Computed values

formula; system; theory; remark; ΔE_f with respect to the bulk rutile (P42/mnm) phase and free NH3 and H2O at 0 K [meV per cation]
6-cation-layer rutile (P42/mnm) TiO2(101) slab in vacuum; 2×1 slab, both faces treated alike, 1 × (2 N substituting 3 O) per face, per 50 Å² cell; LDA on r2SCAN+rVV10 geometries; "not checked against measurements; these methods wrongly put other TiO2 phases below rutile"; 611.3